DFT results

Compound & Symmetry & Functional & Result \\
\hline
Rh3In3Sn & #11 & r²SCAN & volume 18.4 Å³/atom \\
Mg8Hg7RuSe8S7Cl & #8 & r2SCAN+rVV10 & E_form -0.82 eV per atom \\
MnCu7 & #225 & r²SCAN & B0 149 GPa \\
H4Si3O4 & #4 & r2SCAN+D4 & E_form -1.63 eV per atom \\